At the r²SCAN level, the (221) surface of Zr4MnSi [P4/mcc] shows a surface energy of 1.98 J/m². At the r²SCAN+rVV10 level, orthorhombic Co1 Mn2 S3 [Cmc2₁] shows a formation energy of -0.88 eV per atom. At the HSEsol level, CsRb5Te3 [Pnma] shows a formation energy of -1.12 eV per atom. According to r²SCAN, tetragonal B2 Ba4 Li1 O10 Os1 [I-42m] has a density of 6.09 g/cm³, an energy above competing phases of 63 meV/atom and a cohesive energy of 5.86 eV/atom. At the r²SCAN level, CrNiAg2 [P4mm] shows a volume of 14.7 Å³ per atom. At the r²SCAN level, a (110)-oriented tetragonal Co2 Th1 surface [I4₁/amd] shows a surface energy of 1.63 J/m². According to G0W0@r²SCAN, hexagonal As4 Ba3 Ga1 Na3 [P6₃mc] has a calculated excess of the least direct gap over the band gap by G0W0, before the exciton of 0.00 eV. At the r²SCAN+rVV10 level, CrSBr [P-3m1] shows an energy above competing phases of 45 meV/atom. At the r²SCAN+rVV10 level, monoclinic MnNH·NH₃ [P2₁/c] shows a density of 2.33 g/cm³, an energy above competing phases of 48 meV/atom and a cohesive energy of 3.58 eV/atom. According to r²SCAN, tetragonal C5 Hf1 Mo4 [I4/m] has a shear modulus of 141 GPa and a Young's modulus of 362 GPa. At the r²SCAN+rVV10 level, trigonal Fe7 Nb4 Si1 [P-3m1] shows a shear modulus of 100 GPa and a Young's modulus of 254 GPa. At the r²SCAN level, a (001)-oriented tetragonal Al2 Co1 V1 surface [P4/mmm] shows a surface energy of 2.29 J/m². According to r²SCAN, tetragonal B2 Ir5 Sc2 Ti1 [P4/mbm] has a shear modulus of 134 GPa and a Young's modulus of 341 GPa. At the r²SCAN level, FeSi [Pm-3m] shows a formation energy of -0.27 eV per atom. In the lab, FeSi (P213) shows a formation enthalpy of -19.2 kcal/mol, or -0.416 eV/atom (298 K, listed as formation energy). According to r²SCAN, hexagonal Ge3 N6 W1 [P-6m2] has a density of 6.44 g/cm³, an energy above competing phases of 33 meV/atom and a cohesive energy of 5.06 eV/atom. According to r²SCAN+rVV10, a (11-22)-oriented trigonal O9 Se1 Te2 surface [P-3c1] has a surface energy of 1.29 J/m².